[DFT-PBEsol] LaTaGe, (100) film, about 8 Å thick (on the ordered crystal's own axes), with Ce for the outermost La: calculated bandgap = 0.00 eV
[r2SCAN+rVV10] TaFeSi(100) slab (space group Pnma, orthorhombic), 9.2 Å film: work function φ = 4.86 eV
[r2SCAN+rVV10] MgHfNiZn(110) slab (space group F-43m, cubic), 6.7 Å film: calculated bandgap = 0.00 eV
[r2SCAN+D3(BJ)] PtTa2S4Se2 (space group C2/m, monoclinic): E_f = -0.98 eV/atom
[optB88-vdW] RuPt4Pd (space group P4/mmm): calculated bandgap = 0.00 eV
[r2SCAN+rVV10+SOC] Sn2PtSe6 (space group P-31m, trigonal), sheet, 1 layer: calculated bandgap = 1.63 eV
[DFT-PBEsol] Sn6Sb2TeSe3 (space group P-1, triclinic), P_Se (site 2 of 2), 1 in 9 (remark: doubtful): energy of substitution = 0.83 eV
[r2SCAN+D3(BJ)] 4Hb-tantalum diselenide, Na_Ta (site 2 of 2), 6.25% Na (remark: doubtful: the cells may differ in a second way, such as a distortion that only some of them made, so their differences needn't come from the stated change): N(E) within ~0.4 eV of EF = 0.480 states/eV per atom
[MACE-MPA-0 (machine-learned potential)] lutetium tantalate (LuTaO4) (space group P2/c, monoclinic), P_O (4-fold site), 1 in 16: energy of substitution = 7.32 eV
[r2SCAN+D3(BJ)-ATM] Cd2SSe(100) slab (space group Pmmn, orthorhombic), 7.8 Å film: surface energy γ = 0.75 J/m2
[HISS] Sr2LaAg6 (space group P6/mmm, hexagonal): calculated bandgap = 0.00 eV
[MACE-MPA-0+D3(BJ) (machine-learned potential)] Ca4AlGa3O10 (space group C2, monoclinic): average volume per atom = 12.0 Å³ per atom